r2SCAN on HSE06 geometries predicts that aluminum substituting for silicon paired with boron substituting for silicon (AlSi–BSi) in Si2N2O [Cmc2_1] (charge +1, spin 3/2, about C1 symmetry, nucleus: O with 2 Si at 1.60 to 1.64 Å, 4.62 Å from the atom with the most spin) has a ¹⁷O quadrupole coupling constant of -4.68 MHz and a local spin population from Voronoi analysis of 0.032 electrons.
r2SCAN+rVV10 gives initially bare diamond(100), with symmetric dimers (2×1), after adsorbing 11.9 HF per nm² (1.01 nm² cell) (remark: from a provisional projection; r2SCAN+rVV10's magnetism here may be an artefact) an average ICOHP of the H-C bonds for added H coordinated to 1 C of -8.57 eV and a mean ICOBI per H–C bond, added H with 1 C neighbors of 0.90.